Computed values

Formula	Space group	Case	Method	Remark	Result
HgCdP4	Pc	-	HSE06	-	theoretical electronic band gap 2.05 eV
CsPr₃Ru₄Ir₄Si₈	P4/mmm, #123	-	r²SCAN	-	formation energy per atom -0.87 eV/atom
In₂Ti₄N₃	R-3m, #166	-	LDA	-	elastic shear modulus 97 GPa; E-modulus 247 GPa
AgCu3I4	Pnma	-	HSE06+D3	-	theoretical smallest direct band-gap energy Eg,dir 2.49 eV; theoretical energy gap including spin-orbit interaction 2.27 eV; ρ_calc 6.04 g cm⁻³; formation energy with respect to competing phases 22 meV atom⁻¹
MnFe4Si3	Im-3m	-	r²SCAN	-	ρ_calc 7.25 g cm⁻³; formation energy with respect to competing phases 44 meV atom⁻¹; cohesion energy 4.73 eV/atom; DOS(EF) 0.27 per eV per atom
La7Rh6	P63/m	(10-10) surface	r²SCAN	-	E_surf 0.92 J/m^2
Ti₂Pb₂C	R-3m, #166	-	r²SCAN	-	atomic volume 19.5 Å3/atom
Ra₃SnSi₃Se	Cm, #8	-	HSE06	-	theoretical electronic band gap 0.99 eV
antiperovskite Ni₃InN	-	-	r²SCAN	-	ρ_calc 8.96 g cm⁻³; formation energy with respect to competing phases -37 meV atom⁻¹; cohesion energy 4.37 eV/atom; DOS(EF) 0.30 per eV per atom
CaSn2GeO7	Cmcm	-	HSEsol	-	formation energy per atom -2.07 eV/atom
Ca23YW7AtO48	P-1	-	r²SCANh	-	magnetization M 0.00 μB/atom
KBi2	P21/m	-	r²SCAN+rVV10	-	weighted surface energy of the Wulff shape 0.31 J/m^2; percentage area of the main crystallographic form in the equilibrium habit 29 %; Wulff shape flatness 1.41; crystal elongation from the Wulff construction 1.01; sphericity of the Wulff shape 0.90; 5 nm particle formation energy -0.190 eV/atom
Ni₂ZrSb	Fm-3m, #225	-	r²SCAN	-	ρ_calc 8.91 g cm⁻³; formation energy with respect to competing phases 197 meV atom⁻¹; cohesion energy 4.80 eV/atom; DOS(EF) 0.35 per eV per atom
PdAlTe₂	I-42d, #122	-	r²SCAN+rVV10	-	ρ_calc 5.75 g cm⁻³; formation energy with respect to competing phases 223 meV atom⁻¹; cohesion energy 3.61 eV/atom; DOS(EF) 0.80 per eV per atom
(1 1 0)-oriented CaHg₂In surface	Fm-3m, #225	-	r²SCAN	-	adsorption energy of intact CO₂ (r²SCAN) -0.74 eV
Cr₈PaTiSn₇As₇O₄₈	P1, #1	-	r²SCAN+U	-	elastic shear modulus 114 GPa; E-modulus 291 GPa
Ba₂CdAs₂	Pnma, #62	-	r²SCAN	-	bulk modulus B0 33 GPa
(2 0 -1)-oriented TiAl₂ surface	C2/m, #12	-	PBEsol	-	E_surf 1.86 J/m^2
SrHfSiO₅	C2/c, #15	-	HSE06	without LO-TO splitting	highest optical phonon frequency at Γ 971 1/cm
(1 0 0)-oriented NaLiBaGeO₄ surface	I-4, #82	-	r²SCAN	-	adsorption energy of intact H₂ (r²SCAN) -0.12 eV
(10-18)-oriented AgCdZnTe₃ surface	P-3m1, #164	-	r²SCAN+rVV10	-	work function φ 5.19 eV
(0 0 1)-oriented Al₇BN₈ surface	Cm, #8	-	r²SCAN+rVV10	-	E_surf 2.20 J/m^2
LiSm₂FeO₆	P2₁/c, #14	-	r²SCAN+U	-	formation energy per atom -2.74 eV/atom
CsTb₇Ni₄Cu₁₂Si₁₄Bi₂	P4/mmm, #123	-	r²SCAN	-	formation energy per atom -0.64 eV/atom